With HSE06+D3, we obtain for C6H12Te2 (P-1) (on the lattice of C6H12Se2) an electron effective mass of 1.45 electron masses.

Calculations on Cd3HgS4 (Pmm2) with HSE06 yield an electron effective mass of 0.14 electron masses.

With r2SCAN, we obtain for monoclinic Ba2BiTaO6 ((010) in-plane biaxial strain of +3%, no out-of-plane cell relaxation) an electron effective mass of 0.52 electron masses.

With HSE06+D3(BJ), we obtain for C10H4Br4N2 (Cc) (pressurized to 4 GPa) an electron effective mass of 2.08 electron masses.

Calculations on Sr2CaCl6 (C2/m) with PBEsol+D3(BJ) yield an electron effective mass of 1.06 electron masses.

With MGGAC, we obtain for Sc3B2N5 (I-4m2) an electron effective mass of 0.70 electron masses.

Calculations on Sr3Sc2O6 (I4/mmm) (+4.5% shear strain between [100] and [001]) with r2SCAN+rVV10 yield an electron effective mass of 1.30 electron masses.

With HSE06, we obtain for BaOsF6 (R-3) an electron effective mass of 6.11 electron masses.